Calculated properties

amorphous SiO2 with 4.1 OH per nm², band of the antisymmetric Si-O stretch of O bonded to two Si (one mode per cell) at the reacting site after the step O-H* + SiHCl3 → O-SiHCl2* + HCl, 1.5 nm² cell by rev-vdW-DF2 (remark: one small patch, and a learned potential made the glass; the product may have lower forms) => average interatomic distance in the bonds that stretch 1.626 Å
Si(111):H with one H on every atop site, band of the Si-H stretch of SiH bonded to three Si (5 modes per cell) at the reacting site before the step Si-H* + Hf(NEtMe)4 → Si-Hf(NEtMe)3* + HNEtMe, cell area 1.2 nm² by rev-vdW-DF2 => average interatomic distance in the bonds that stretch 1.508 Å